DFT results

We ran DFT-r2SCAN on PbSn3S3Se [No. 47] (remark: doubtful: the cell and its end members may not have kept one structure) and found that its formation energy referenced to the Pmmm phases of Pb4S3Se and Sn4S3Se is 1.213 meV per atom.

We ran DFT (LDA) on ordered SnPbS1.5Se0.5 [No. 47] (remark: doubtful: the cell and its end members may not have kept one structure) and found that its formation energy referenced to the Pmmm phases of Pb4S3Se and Sn4S3Se is 10.67 meV per atom.